Computed values

crystal  symmetry  case  method  remark  result
LiMg3Ga3Te8  Pc  -  DFT (r2SCAN)  -  bulk modulus 30 GPa
LiCa2ZnN  P4/mmm  -  DFT (r2SCAN)  -  shear modulus 31 GPa; Young's modulus 76 GPa
lead(IV) sulfide  I4/mcm, no. 140  -  r2SCAN+rVV10  -  net moment 0.0 μB per atom
Mg₂₀Sb₁₃  P1̄, no. 2  -  r2SCAN+rVV10  -  volume 29 Å³ per atom
K2Si2O5  I4/m  -  hybrid DFT (HSE06)  -  computed least direct gap 5.73 eV
Cs₂MgSnSe₂S₂  P4̄2₁m, no. 113  -  r2SCAN+rVV10  -  energy of formation -1.2 eV per atom
Sc2S3-type lutetium(III) selenide  -  -  DFT (r2SCAN)  -  bulk modulus 48 GPa
GdSn₂TaV₈O₂₈  Pc, no. 7  -  DFT (r2SCAN)  the magnetic order is undecided  largest atomic moment 6.84 μB; magnetisation 0.12 T; lead of parallel spins over the best other order 0.0 meV per magnetic atom
(1̄11)-oriented MgV₃O₆ surface  P1, no. 1  -  r2SCAN+U+rVV10  may be polar  surface energy 1.3 J/m²
(201)-oriented HgGa₂O₄ surface  C2/m, no. 12  -  DFT (r2SCAN)  -  surface energy 0.7 J/m²
ScTi2Ir3  C2/m  -  DFT (PBEsol)  -  bulk modulus 221 GPa
CdZn₈O₈(OH)F  Cmc2₁, no. 36  -  HSE06+D3  -  energy of formation -1.5 eV per atom
CaNiSi₂  Cmcm, no. 63  -  DFT (PBEsol)  -  computed band gap 0.0 eV
Dy₂MgHfO₆  P2₁/c, no. 14  -  DFT (r2SCAN)  -  bulk modulus 164 GPa
Zr5Pb2B8  R-3m  -  DFT (r2SCAN)  -  volume 13 Å³ per atom
Na₂Al₂Si₂Te₂Se₅S  P1̄, no. 2  -  r2SCAN+rVV10  -  bulk modulus 21 GPa
(0001)-oriented Bi₂SeCl surface  R3̄m, no. 166  -  r2SCAN+rVV10  -  work function 5.2 eV
Ti₃VC₃N  Pm3̄m, no. 221  -  DFT (r2SCAN)  -  shear modulus 214 GPa; Young's modulus 515 GPa
Ac5RuS4  C2/m  -  DFT (r2SCAN)  -  volume 29 Å³ per atom
Hg₃Zn₃Se₄S₂  Fdd2, no. 43  -  r2SCAN+rVV10  -  bulk modulus 64 GPa
Li₂Ni₂B  Pbam, no. 55  -  DFT (r2SCAN)  -  volume 11 Å³ per atom
Cs₂Sc₁₈S₂₁  P6̄2m, no. 189  -  r2SCAN+rVV10  -  mean surface energy of the equilibrium shape 0.61 J/m²; share of the equilibrium shape on its main form of face 55 %; flatness of the equilibrium shape 2.34; elongation of the equilibrium shape 1; sphericity of the equilibrium shape 0.77; formation energy of a 5 nm particle -2.002 eV per atom
NaCu₃Hf₂O₆  C2/m, no. 12  -  DFT (r2SCAN)  -  net moment 0.0 μB per atom
RuPt  R3̄m, no. 166  -  DFT (r2SCAN)  the magnetic order is undecided  largest atomic moment 0.24 μB; magnetisation 0.12 T; size of the spin polarisation at Fermi level 8 %; lead of parallel spins over the best other order 1 meV per magnetic atom
Rb₄CaBiI₃  P4/nmm, no. 129  -  hybrid DFT (HSE06)  -  computed band gap 1.8 eV
Zn₆SbIO₁₂  R3̄, no. 148  -  r2SCAN+rVV10  -  density 6.14 g/cm³; energy above competing phases -19 meV/atom; cohesive energy 3.80 eV/atom
LiAg2SbS4  Pmn21  (230) surface  r2SCAN+rVV10  perhaps lowered by a distortion  surface energy 0.4 J/m²
Al2Se3  Cc  (010) surface  DFT (r2SCAN)  -  semilocal ionisation energy 5.93 eV; semilocal electron affinity 3.32 eV
(010)-oriented Ag₂In₈As₇Te₃ surface  C2, no. 5  slab: large  learned potential, on a structure that it relaxed and DFT didn't  -  adsorption energy of H by a learned potential, on a structure that it relaxed and DFT didn't -0.79 eV; adsorption energy of Cl by a learned potential, on a structure that it relaxed and DFT didn't -0.68 eV; adsorption energy of H less that of Cl by a learned potential, on a structure that it relaxed and DFT didn't -0.11 eV
HgSbTeF₇  P1̄, no. 2  -  r2SCAN+rVV10  -  energy of formation -2.1 eV per atom
Ca5La5Ge6  Amm2  -  DFT (r2SCAN)  -  mean energy of a set of vacancies 1.10 eV
ScAl3N4  Cmmm  -  DFT (r2SCAN)  -  shear modulus 195 GPa; Young's modulus 465 GPa